DFT results

At the r2SCAN+rVV10 level, Ca3Ag3Mg4F17 [Pmc21] shows a density of 4.37 g/cm³, an energy above competing phases of 31 meV/atom and a cohesive energy of 4.81 eV/atom.
At the r2SCAN+rVV10 level, LiIn2Al2Sb3Te2 [I-4m2] shows a density of 4.81 g/cm³, an energy above competing phases of 24 meV/atom and a cohesive energy of 3.21 eV/atom.
According to r2SCAN, Ag13Sb12O37 [R3] (remark: the magnetic order is undecided) has a net moment of 0.02 μB/atom.
According to r2SCAN, the (0001) surface of Zr5Cd4PbB8 [P-6m2] (remark: perhaps lowered by a distortion) has a surface energy of 0.27 J/m2.
At the r2SCAN+rVV10 level, CsIr4Ga3 [P4/mmm] (remark: the magnetic order is undecided) shows a net moment of 0.18 μB/atom.
At the r2SCAN level, Ba15GdMgSc15O40 [P1] (remark: the magnetic order is undecided) shows a largest atomic moment of 6.86 μB, a magnetisation of 0.07 T and a lead of parallel spins over the best other order of 0.0 meV per magnetic atom.
At the r2SCAN+rVV10 level, CsSc13Ti6S32 [P2/m] shows a net moment of 0.00 μB/atom.
At the r2SCAN level, ScInF4 [Cmcm] shows a density of 3.95 g/cm³, an energy above competing phases of 37 meV/atom and a cohesive energy of 5.06 eV/atom.
According to HSE06, YGeTe3 [P-31c] has a theoretical band gap of 1.46 eV.
According to r2SCAN, K6Cu3MnTa2Se4S8 [Fddd] (remark: the magnetic order is undecided) has a net moment of 0.08 μB/atom.
At the r2SCAN+rVV10 level, W4Mo5Se6S36(0001) [P3] (against: water) (remark: about 0.4 eV more on a face of like energy) shows a semilocal ionisation energy of 5.53 eV and a semilocal electron affinity of 3.75 eV.
According to HSE06, Pd6AsS [Pmc21] has an energy above competing phases of 39 meV/atom.